DFT results

* Ca2PdZn2 (space group Immm): r2SCAN+SOC theoretical band gap 0.00 eV
* Ag2PbSiS2Se2 (space group C2): r2SCAN meta-GGA theoretical band gap 1.16 eV
* Zr2HfN (space group Immm), on the lattice of Zr2TiN: HSE06 hybrid DFT theoretical band gap 0.00 eV
* W2NbSb (space group P42/mmc): HSE03+SOC theoretical band gap 0.00 eV
* 1T-TiS2 (space group P-3m1), +3.6% shear strain between [1-100] and [11-20]: HSE06+D3(BJ) (remark: doubtful) theoretical band gap 0.21 eV [expt.: unstrained TiS2 (1T, P-3m1): band gap 0.17 eV]
* ScTiCo4 (space group F-43m), on the lattice of ScHfCo4: r2SCAN meta-GGA (remark: doubtful) theoretical band gap 0.00 eV
* BaAg3Sn (space group Fmm2): HSE06 hybrid DFT theoretical band gap 0.00 eV
* ordered CdS0.75Se0.25 (space group I4/mmm), +1% uniaxial strain along [100]: HISS theoretical band gap 1.24 eV
* RbKMg2As2 (space group P4mm), on the lattice of RbKMg2P2: HSE06 hybrid DFT theoretical band gap 2.15 eV
* La4BiSbO4 (space group Cmmm): HSE06 hybrid DFT theoretical band gap 0.00 eV
* Ge5Si (space group P3m1), -0.8% uniaxial strain along [0001]: PBEsol+SOC theoretical band gap 0.15 eV
* KRbLaYTe4 (space group P2/m): HSE12s theoretical band gap 2.08 eV